Simulation summary

At the hybrid DFT (HSE06) level, CaVHO₂ (P4/mmm) shows a computed lowest direct bandgap of 2.34 eV and a crystallographic density D_x of 3.91 g/cm³.